Calculated properties

At the GAM level, NiIrSi (space group P4_2/mmc) shows a mean atomic volume of 13.6 Å³/atom.
According to HSE06, Al3CoMg2 (space group P6_3/mmc) has an average DOS within approximately ±0.4 eV of the Fermi level of 0.368 states/eV per atom.